At the LDA level, tetragonal NaInGa2S4 (I4/m) (remark: doubtful: it includes the strain energy of another functional's geometry) shows a ΔH_mix relative to InGaS2 (I4/mcm) and NaGaS2 (I4/mcm) of 89.06 meV per atom.